Formula  Space group  Theory  Remark  Energy of formation [eV/atom]  expt.
ordered HfGe0.75Sn0.25  No. 160  PET-MAD-S 1.6 (machine-learned potential)  doubtful: it relaxed to a cell whose proportions differ from the given one's by over 8%  -0.5  -
VMoTe4  No. 187  DFT (LDA)  doubtful: it includes the strain energy of another functional's geometry  -0.3  -
TiNbO4  No. 31  DFT-PBEsol  -  -2.9  -
Li2BaV2O7  No. 63  PBE+U  -  -2.5  -
CdSnHg2S4  No. 47  WC  doubtful: it includes the strain energy of another functional's geometry  -0.4  -
Fe3CoNi2  No. 123  DFT-PBE  -  0.0  -
Cd4SSeTe2  P3m1  DFT-PBE  -  -0.5  -
SnSb2Te4  No. 166  rev-vdW-DF2  -  -0.2  formation enthalpy = -140.4 kJ/mol (298 K, EMF)
TlSe-type In0.5Ga0.5Se  No. 140  PET-OMAD-S (machine-learned potential)  -  -0.5  -
TaNbVN3  No. 156  DFT-PBEsol  -  -1.3  -
BAlNSb  No. 26  r2SCAN+D3(BJ)  doubtful: it includes the strain energy of another functional's geometry  -0.2  -
PtPdSn8  C222  DFT-PBE  -  -0.3  -
lead zirconate titanate 50/50 (Pb2ZrTiO6)  No. 25  DFT-PBE  -  -2.4  -
Sr2ScNbO6  No. 123  SevenNet-0 (machine-learned potential)  -  -3.1  -
Ga5AlN6  No. 8  PET-OMAD-S+D3(BJ) (machine-learned potential)  -  -0.8  -
ZrGeO4  P21  SevenNet-l3i5 (machine-learned potential)  doubtful  -2.4  -
ordered InSe0.5S0.5  No. 160  MACE-MPA-0 (machine-learned potential)  doubtful: it includes the strain energy of another functional's geometry  -0.5  -
HfNbN2  No. 123  PET-OMat-S (machine-learned potential)  -  -1.4  -
indium selenobromide (InSeBr)  No. 62  PBE+D3(BJ)  -  -0.7  -
K2InCoF6  No. 225  DFT-PBE  -  -2.2  -
Ti4Rh5Ni  No. 123  MACE-MPA-0 (machine-learned potential)  -  -0.7  -
PdPtSi2  No. 11  optB88-vdW  doubtful: it includes the strain energy of another functional's geometry  -0.5  -
RuNbN2  No. 123  DFT-PBE  -  -0.1  -
Pb2SrF6  No. 139  SevenNet-0 (machine-learned potential)  -  -2.7  -